At the optPBE-vdW level, a two-dimensional (2D) nanosheet of rhombohedral Se$_{2}$Te (space group R$\bar{3}$m) (3-layer slab) shows an ionization potential of 5.79 eV.

At the HISS level, Li2BrI (010) (space group Cm) (4.3 Å slab) shows an ionization potential of 8.00 eV.